Simulation summary

| formula | symmetry | system | theory | remark | result |
|---|---|---|---|---|---|
| Ba2V2O5 | P4/mmm | Ti substituting for V, 1 in 8 | r2SCAN+D3(BJ) | doubtful: the cells may be in different spin or electronic states, so their differences needn't come from the stated change | net spin moment of the cell 13 μB |
| Ga₄CuY₅(110) | P4/mmm | 4.9 Å film | r²SCAN | - | density of states within about 0.2 eV of the Fermi level 0.847 states/eV per atom |
| SnGe | P4̄m2 | P dopant on a Ge site (next to 2 Ge and 2 Sn), 1 in 16 | PBEsol | doubtful | substitution energy 0.24 eV |
| RhCo₃Ir₂ | Pmm2 | - | GAM | - | net moment 1.10 μB/atom |
| Cu₃PtCo₃ | R3m | - | EAM (force field) | - | shear modulus (Hill average) 52.07 GPa; Young's modulus (Hill average) 139.7 GPa; elastic constant C11 237.5 GPa; elastic constant C12 114.2 GPa; elastic constant C13 89.31 GPa; elastic constant C33 259.4 GPa |
| AuPd₂Mn | P4/mmm | neutral interstitial H atom, 32-atom cell | PBEsol | - | density of states within about 0.4 eV of the Fermi level 0.372 states/eV per atom; spin polarisation near the Fermi level 23.79 %; net spin moment of the cell 35.21 μB; largest spin moment on one atom 4.003 μB |
| Zn₄RuSc₂(100) | P4/nmm | 13.4 Å film | PBEsol | - | surface energy 1.66 J/m2 |
| Al₂Mn₂YC | P4/mmm | N dopant on a C site, 1 in 4 | r²SCAN | - | density of states within about 0.4 eV of the Fermi level 0.472 states/eV per atom; spin polarisation near the Fermi level 1.10 %; net spin moment of the cell 11.19 μB; largest spin moment on one atom 1.696 μB |